Computed values

| Crystal | Space group | Method | Result |
|---|---|---|---|
| tetragonal Ca$_5$Tl$_4$Sn | P4/mmm | MACE-MPA-0 (machine-learned potential) | heat of formation -0.48 eV atom⁻¹ |
| orthorhombic Rh$_3$Pt$_4$ | Immm | r²SCAN | longest Rh bond length in the first coordination shell 2.796 Å |